Se1 Te3 Zn4 in #215 by DFT-PBEsol → formation energy per atom -0.45 eV atom⁻¹
Hg1 Se2 Zn1 in #166 by DFT (LDA) (remark: doubtful: it includes the strain energy of another functional's geometry) → formation energy per atom -0.22 eV atom⁻¹
Mo1 Nb1 in #221 by MACE-MPA-0 (machine-learned potential) → bulk modulus 254 GPa
C5 Si4 Sn1 in #156 by GFN1-xTB (tight binding) (remark: without LO-TO splitting) → top zone-centre optical mode 864 1/cm